[TASK] nitrogen-vacancy–oxygen complex near the interface of Al2SiO5-capped GaN(0001), depth 1.5 Å in the GaN, Ga-polar (0001) face against Al2SiO5, interface 1 (remark: one site in one model; shallow levels aren't counted): sole stable charge state within the GaN band gap = 1 e
[HSE06] Al_Ga substitutional defect near the Al2O3/GaN(0001) interface, GaN side of interface 1, the Ga-face (0001) of GaN facing Al2O3, 6.1 Å in, 4 N neighbours (remark: one site in one model; shallow levels aren't counted): sole stable charge state within the GaN band gap = 0.00 e